Calculated properties

Crystal, Space group, System, Method, Remark, Result
CsK4ClI4, Immm, -, MACE-MPA-0 (machine-learned potential), -, bulk modulus 11 GPa
ordered InSb0.5P0.5, P-4m2, -, r2SCAN+D3(BJ), -, volume 30 Å³ per atom
CoNiZnSn, I-4m2, on the lattice of CoNiZnGe, DFT (LDA), -, calculated band gap 0.0 eV
BaSr2CaSe4, Cmmm, +1.5% biaxial strain in the (010) plane, DFT-r2SCAN, -, static dielectric constant 12
WC-type ZrS, -, +2% biaxial strain in the (10-10) plane, DFT-r2SCAN, -, "density of states within about 0.2 eV of the Fermi level 0.072 states/eV per atom; energy relative to the unstrained cell 12.03 meV/atom; mean in-plane stress, positive in tension 5.399 GPa"
TaNb3Rh4In2, Amm2, -, DFT-r2SCAN, -, density 10.82 g/cm³; mean distance to the nearest neighbour 2.705 Å; lattice constant a 4.531 Å; lattice constant b 4.533 Å; lattice constant c 16.44 Å; mean distance from Ta to its 14 nearest neighbours 2.958 Å
RbAlPH, P63mc, -, r2SCAN+D3(BJ), doubtful: it includes the strain energy of another functional's geometry, formation energy -0.6 eV per atom
Ca3SnSe4, Cmmm, -, DFT-PBEsol, doubtful, electron effective mass 0.41 electron masses
Ti3IrGa5, P-62m, -, DFT-HSE06, -, density of states within about 0.2 eV of the Fermi level 0.441 states/eV per atom
Rb2CsKAg4S4, C2/m, -, DFT-r2SCAN, -, hole mass (harmonic mean over directions) 0.263 m_e
In6Bi3Te2Se, C2/m, -, DFT (LDA), -, calculated band gap 0.0 eV
Al7P5As2, R3m, -, DFT-r2SCAN, -, hole mass (harmonic mean over directions) 0.430 m_e
NiAu4Li, P4/mmm, -, DFT-PBEsol, -, volume 15 Å³ per atom
NaAg2AlCl6, R3, -, DFT-PBEsol, -, volume 22 Å³ per atom
InAl4Sb2P3, Cm, -, DFT-PBEsol, -, formation energy -0.3 eV per atom
BaTiF6, R-3m, -, B3PW91, -, calculated smallest direct gap 6.971 eV